DFT (r2SCAN) gives N$_{O}$ (site 5 of 5) in HfWO$_5$ [Pm] (1/20 substitution) (remark: doubtful) a D(E) averaged from about 0.4 eV below to about 0.4 eV above E$_F$ of 0.167 states/eV per atom. AM05 gives Ag substituting for Cu (site 3 of 3) in AuCuSn2 [P3m1] (1 in 9) a D(E) averaged from about 0.4 eV below to about 0.4 eV above E$_F$ of 0.326 states/eV per atom. DFT-PBEsol gives ordered Ta$_{2.5}$Nb$_{0.5}$CN$_2$ [Imm2] a D(E) averaged from about 0.4 eV below to about 0.4 eV above E$_F$ of 0.234 states/eV per atom. DFT-PBE gives HfSc$_3$N$_4$ [Pm-3m] (remark: doubtful) a D(E) averaged from about 0.4 eV below to about 0.4 eV above E$_F$ of 0.148 states/eV per atom.